Simulation summary

crystal	case	functional	remark	energy of adsorption, negative when adsorption is favorable [eV]
Ti(OiPr)4 adsorbed on amorphous Al2O3 with 7.2 F per nm²	coverage 0.45 per nm², intact	rev-vdW-DF2//r2SCAN+rVV10	not checked against measurements; one small patch, and a learned potential made the glass; the surface is metastable, as it has a lower form; a bond of the surface opens	-2.49